formula; case; functional; remark; enthalpy of mixing from the two-dimensional end members HfSe2 and HfTe2 of the same structure type [meV per atom]
HfTeSe; nanosheet; PBEsol; doubtful: it includes the strain energy of another functional's geometry; 7.636
ordered HfTe0.75Se1.25; nanosheet; MACE-MPA-0 (machine-learned potential); doubtful: the cell and its end members may not have kept one structure; 3.768